Computed values

| crystal | symmetry | case | functional | remark | result |
|---|---|---|---|---|---|
| wet-etch step in which aqueous F⁻ breaks the Si-Cl bond of SiH(SiH₃)₂-Cl (a model cluster for silicon previously etched with a halogen) | - | associative pathway, 3 additional explicit waters, etchant concentration 1 mol/L | PBE0-D3(BJ)/SMD//B3LYP-D4 | this method missed its lab check; no saddle was found, so a constrained structure stands in for it | relative free energy of TS2 at 25 °C (Si-Cl cleavage, separated reactants taken as zero) -19.7 kJ mol⁻¹ |
| non-crystalline In–Ga–Zn oxide with [In]:[Ga]:[Zn] = 2:1:2 | - | O atom (neighbours Zn at 1.93 Å (which has 4 O), In at 2.09 Å (5 O), In at 2.09 Å (5 O), In at 2.41 Å (6 O)), defect-free, melt-quenched sample 2, broadened by 1 eV, energy scale aligned to the experimental peak of ZnO | LAK with a full core hole on r2SCAN geometries | not checked against measurements; a learned potential made the glass | O K-edge XAS peak cross-section (1st of 4 peaks) 0.73 Mb; σ_abs at O K-edge peak 2 of 4 0.75 Mb; O K-edge XANES peak cross-section (peak 3 of 4) 0.76 Mb; O K-edge NEXAFS peak height (absolute cross section, 4th of 4 peaks) 0.44 Mb |
| 6-atom tin nucleus on the surface of monolayer MoSe₂ | - | minimum-energy configuration found, non-reacted with the surface | GGA-PBEsol | the same calculation in r2SCAN+rVV10 missed its lab check; the program warned about an electronic state | cohesive energy per atom of the adsorbed cluster, including its bonding to the surface, vs. free atoms (positive = bound) 2.97 eV |
| gas-phase reaction Sn(CH₃)₂(NH₂)₂ + NH₃ → Sn(CH₃)(NH₂)₃ + CH₄ | - | - | ωB97M-V//ωB97X-D3(BJ) | - | molar reaction enthalpy ΔrH at T = 298 K -24.0 kJ mol⁻¹; free enthalpy of reaction ΔrG at 100 °C and 1 bar -20.8 kJ mol⁻¹; free enthalpy of reaction ΔrG at 200 °C and 1 bar -20.4 kJ mol⁻¹; free enthalpy of reaction ΔrG at 300 °C and 1 bar -20.1 kJ mol⁻¹; free enthalpy of reaction ΔrG at 400 °C and 1 bar -19.8 kJ mol⁻¹ |
| amorphous Ga-Zn-O with Ga:Zn = 5:1 | - | Zn atom (neighbours O at 1.89, 1.95, 2.03 and 2.08 Å; nearest metal Ga at 2.99 Å; 3.84 Å from the defect) at interstitial H (charge +1; as a hydroxyl; nearest metals Ga at 2.3 Å, Zn at 2.3 Å, Ga at 2.7 Å, Ga at 3.0 Å and Ga at 3.6 Å) | r²SCAN | such values missed their lab check; a learned potential made the glass; the sign means little, as η is near 1 | ⁶⁷Zn C_Q 18.4 MHz; electric-field-gradient (EFG) asymmetry η 0.90 |
| ZrO₂ (polar orthorhombic, No. 29) doped with Ge and Ti on 6.25% and 6.25% of the cation sites respectively | - | zero stress, single Zr₂₈Ge₂Ti₂O₆₄ SQS cell, homogeneous polarization switching with polar and spacer layers interchanged | HSE06 on r2SCAN+rVV10 geometries | not checked against measurements; the polar phase is strongly distorted | polarization switching barrier 5.6 meV per formula unit |
| 3C-GaP | - | Ru on the Ga site (RuGa), charge -1, spin 1, about C3v symmetry, nucleus: P with 1 Ru at 2.27 Å and 3 Ga at 2.36 to 2.37 Å, 2.27 Å from the atom with the most spin | PBEsol on HSE06 geometries | the ground state is unsure | N↑ − N↓ in the atom's Voronoi cell 0.044 electrons |
| amorphous In-Ga-O with In:Ga = 1:1 | - | O atom (bonded to 3 In at 2.04 to 2.15 Å), quenched sample no. 6, free of defects | r²SCAN | such values missed their lab check; a learned potential made the glass | NQCC C_Q for ¹⁷O 3.19 MHz; electric-field-gradient (EFG) asymmetry η 0.70 |
| Si-I | - | Au on a lattice site paired with B on a lattice site (AuSi–BSi), lowest-energy configuration for each charge state | HSE | the spin is unsure; the pair may not be bound | formation energy change ΔE_form at the VBM for defect charge -1 and a -1.5% hydrostatic change in cell volume -128 meV; formation energy change ΔE_form at the VBM for defect charge -1 and a +1.5% hydrostatic change in cell volume 120 meV; change in defect formation energy at +2% biaxial strain in the (001) plane, most favorable orientation, charge state -1, Fermi level at the VBM 13 meV; strain-induced shift in formation energy for the lowest-energy defect orientation, uniaxial stress along [110], -1% strain, q = -1, EF = E_VBM -134 meV; strain-induced shift in formation energy for the lowest-energy defect orientation, uniaxial stress along [110], +1% strain, q = -1, EF = E_VBM -3 meV |
| non-crystalline In–Ga–Zn oxide with [In]:[Ga]:[Zn] = 3:1:1 | - | O atom (bonded to 2 In and 1 Ga; 2.49 Å from the defect) at interstitial H (charge -1; as H on metal; nearest metals Zn at 1.6 Å, Ga at 1.8 Å, In at 3.1 Å, In at 3.3 Å and In at 3.3 Å) | r²SCAN | such values missed their lab check; a learned potential made the glass; usually not the lowest form at this charge | NQCC C_Q for ¹⁷O 6.17 MHz; electric-field-gradient (EFG) asymmetry η 0.52 |
| tetragonal SrTiO₃ | No. 140 | H interstitial (Hᵢ), charge +1, C1 but nearly C2v symmetry, local vibrational mode: the highest of 2, mainly a stretch of O-H | HSE06 at r2SCAN's lattice | the perfect host has unstable modes in r2SCAN | harmonic wavenumber 3709 1/cm |
| amorphous HfO2 with 6.7 OH per nm² | - | intact adsorbed Ta(NMe2)5, coverage 0.84 per nm² | r2SCAN on r2SCAN+rVV10 geometries | one small patch, and a learned potential made the glass; a bond of the surface opens | ΔE_vac relative to the adsorbate-free surface -0.45 eV |
| Ir(CH₂CHCH)(CO)₃* dissociation into Ir(CO)₃* and CH₂CHCH* on Ir(211) | - | - | rev-vdW-DF2 | - | Ir-C bond length in the transition state (breaking bond) 2.89 Å; modulus of the imaginary harmonic frequency of the transition structure on a rigid slab 83 1/cm; q_ads(TS), net Bader charge -0.32 e; zero-point energy correction to the forward activation energy -0.04 eV |
| hydroxylated anatase TiO₂(001), OH_t density = 4.7 nm⁻² (t = terminal) | - | reaction O-H* + AlCl3 → O-AlCl2* + HCl (first ligand exchange), 1.28 nm² surface cell | RPBE//r2SCAN+rVV10 | r2SCAN+rVV10 missed its lab check on barriers | activation barrier, largest rise from a minimum to a saddle 1.26 eV; transition-state energy relative to the separated reactants -0.03 eV; reverse barrier (largest rise from a minimum to a saddle) 0.81 eV |
| θ-Al₂O₃ | No. 12 | N on the O site paired with Si on the Al site (NO–SiAl), lowest-energy configuration for each charge state | HSE | its two charges lie on unlike sites or axes; not checked against measurements | E(1+/0) - E_VBM 1.66 eV; pressure coefficient of the energy separation from the VBM up to the (+1/0) level -6 meV/GPa; shift per unit pressure of the (+1/0) trap depth measured from the conduction band edge, EC − ET 51 meV/GPa |
| (0001)-oriented hexagonal La₂O₃ with a hydroxylated surface (OH coverage: 10.0 nm⁻²) | - | band of the O-H stretch of hydrogen-bonded OH bonded to two La and Mo (one mode per cell) at the reacting site after the step O-H* + MoO2Cl2 → O-MoO2Cl* + HCl, cell area 1.2 nm² | GGA-PBEsol | not checked against measurements; one of several forms of this termination; the product may have lower forms | IR intensity per cell with the field normal to the surface 1.2 km/mol |
| β-Si₃N₄(0001) surface with 6.0 NH₂ and 6.0 NH groups per nm² | - | N atom (in NH; bonded to H, and to N of the surface; accepting an H bond from N) of reacted atomic N (turned into NH (with H from the slab, on N)), θ = 0.67 nm⁻² | r2SCAN+rVV10 | other products may be lower | d_N-H 1.02 Å; N–N_surf bond length 1.35 Å; accepted H-bond length (H···acceptor, N donor) 2.11 Å; height z (z = 0 at the top heavy atom of the adsorbate-free surface) 0.9 Å |
| an extra Ga atom in amorphous WN | - | relaxed from the largest voids, mean over sites | r²SCAN | this method missed its lab check; a learned potential made the glass; some hops end in hardly any well; the glass settled further at some sites; a lower path may be missing; an estimate, as the glass settled further at some sites; other atoms move most in some hops; single hops understate the barrier to diffusion | transition-state solution energy for the easiest hop, relative to bulk gallium 2.84 eV |
| amorphous In-Zn oxide (In:Zn = 5:1) | - | O atom (neighbours Zn at 1.91 Å (which has 4 O), In at 2.11 Å (6 O), In at 2.15 Å (6 O)), defect-free, quenched sample 5, rearranged to a lower form, 1 eV broadening, energy scale calibrated to ZnO's measured peak | r2SCAN with a full core hole | not checked against measurements; a learned potential made the glass | O K-edge XAS peak cross-section (1st of 3 peaks) 0.96 Mb; σ_abs at O K-edge peak 2 of 3 0.91 Mb; O K-edge XANES peak cross-section (peak 3 of 3) 0.34 Mb |
| interstitial H near the interface of SiO2 on 4H-SiC(1-100) | - | 5.6 Å into the 4H-SiC from interface 2, bonded to 1 C at charge +1, bonded to 4 Si at charge -1 | TASK | one site in one model; shallow levels aren't counted | favoured charge state with the Fermi energy at the 4H-SiC VBM 1 e; q(EF = EC), 4H-SiC -1 e |
| HfC | No. 225 | vacancy-mediated migration of Al, at a C lattice site with a paired C vacancy, rich limits bounded by the pure elements or by spontaneously forming vacancies, no competing compounds included | optB86b-vdW on r2SCAN geometries | the same calculation in r2SCAN missed its lab check; diffusion in real samples may be far faster | Ea for diffusion, equilibrium cv, Hf-rich 2.87 eV; Ea for diffusion, equilibrium cv, C-rich 4.28 eV |
| ZrN (100) surface, bare before adsorption, with 28.6 × 10¹⁴ F atoms/cm² adsorbed | - | reaction F(g) → F(surface), 0.84 nm² surface cell | RPBE//r2SCAN+rVV10 | not checked against measurements; a rebuilt layer, which a real surface needn't reach; its electronic state is in doubt; the slab may be too thin | avg. reaction energy, zero to current coverage -4.83 eV |
| Au | No. 225 | substitutional W (Au site) at the 1/2⟨110⟩ dislocation of edge character, dislocation with b = 1/2⟨110⟩ lying along ⟨112⟩ in the (111) slip plane, defect–image distance 10.0 Å along the line | GGA-PBEsol | - | shortest interatomic distance to W in the bulk crystal 2.83 Å; Löwdin charge of W in the bulk -0.18 e |
| an antiparallel bilayer of GaSe-type AlSe on HfSe2 in AbC BaaB stacking | - | sites lettered from the bottom, anions in capitals, strained to a common lattice | HSE06 on r2SCAN+rVV10 geometries | not checked against measurements | absolute Γ-point VBM position (referenced to the vacuum above) -6.096 eV; share of the VBM partial charge density in layer 1 from the bottom 100 %; share of the VBM partial charge density in layer 2 from the bottom 0.00 %; conduction band minimum at M relative to the top vacuum level -4.835 eV; layer-projected weight of the conduction band minimum (CBM) on layer 1 from the bottom 100 %; layer-projected weight of the conduction band minimum (CBM) on layer 2 from the bottom 0.00 % |